With r²SCAN, we obtain for MgZn₅TeSSe₄ [Cm] a formation energy from the elements of -0.88 eV per atom.